Calculated properties

GGA-PBEsol gives Mg2HgZnTe2S2 (Fmm2) a bulk modulus of 48 GPa.

r²SCAN gives MgGa3 (Pm-3m) a bulk modulus of 60 GPa.

PET-MAD-S 1.6 (machine-learned potential) gives ZrAg2In4 (P4/mmm) a bulk modulus of 69 GPa.

GGA-PBEsol gives CsRbZnS (F-43m) a bulk modulus of 18 GPa.

PBEsol+SOC predicts that AuPbBi (F-43m) has a bulk modulus of 65 GPa.

GGA-PBEsol predicts that Ti4Rh (R-3m) has a bulk modulus of 148 GPa.

GGA-PBEsol predicts that Ge6S5Se (C2/m) has a bulk modulus of 71 GPa.

LDA gives CaIn2Te4 (I4/m) a bulk modulus of 20 GPa.

PET-MAD-S 1.6 (machine-learned potential) predicts that Zn3Cd3Se2Te4 (P3m1) has a bulk modulus of 44 GPa.

rev-vdW-DF2 predicts that Sn3Se4Te2 (P-3m1) has a bulk modulus of 26 GPa.

PET-OMAD-S (machine-learned potential) gives YRh4CuGa2 (P4/mmm) a bulk modulus of 172 GPa.

HSE gives TiTaWAl (F-43m) a bulk modulus of 195 GPa.

PET-MAD-S 1.6+D3(BJ) (machine-learned potential) gives TlRhF6 (R-3) a bulk modulus of 52 GPa.

GGA-PBEsol gives In4GaAs5 (I-4) a bulk modulus of 58 GPa.

PET-MAD-S 1.6+D3(BJ) (machine-learned potential) predicts that BAl2P2As (P3m1) has a bulk modulus of 92 GPa.

PET-OMat-S (machine-learned potential) gives WMn2Pt (P4/mmm) a bulk modulus of 92 GPa.

GGA-PBEsol gives Zn2HfO4 (Imma) a bulk modulus of 158 GPa.

GGA-PBEsol gives Cu2HgBr2ClI (P1) a bulk modulus of 20 GPa.

r²SCAN predicts that Ce2PdZnO6 (R-3) (remark: doubtful: the cell is unstable against strain in DFT) has a bulk modulus of 59 GPa.

BLYP+U predicts that Be3HgS3Se (P3m1) has a bulk modulus of 65 GPa.

AFQMC predicts that InBr (Fm-3m) has a bulk modulus of 16 GPa.

GGA-PBEsol predicts that Nb5Cu (Cmmm) has a bulk modulus of 180 GPa.

GGA-PBEsol gives Sr2ZrTiN4 (P4mm) a bulk modulus of 122 GPa.

PET-OMat-S (machine-learned potential) gives Hf3TiC4 (Pmmm) a bulk modulus of 232 GPa.

r²SCAN gives Mo2IrNi (P4/mmm) a bulk modulus of 292 GPa.

SevenNet-0 (machine-learned potential) gives SrAgGe3 (I4mm) a bulk modulus of 56 GPa.

MEAM (force field) gives MnCoNi10 (C2/m) a bulk modulus of 187 GPa.

GGA-PBEsol gives Ta (Pm-3n) a bulk modulus of 206 GPa. Experimentally, Ta (phase not stated) has a bulk modulus of 200 GPa (measurement temperature between 1 and 300 K).

r²SCAN predicts that hcp Au (P63/mmc) has a bulk modulus of 153 GPa. In experiments on Au (Fm-3m), the bulk modulus is 166 GPa (approximate).

GGA-PBEsol predicts that Cs6OTe2 (Fm-3m) has a bulk modulus of 13 GPa.

GGA-PBEsol gives RbBe2F5 (C2) a bulk modulus of 18 GPa.

GGA-PBEsol predicts that Sc4In2CN (P-3m1) has a bulk modulus of 99 GPa.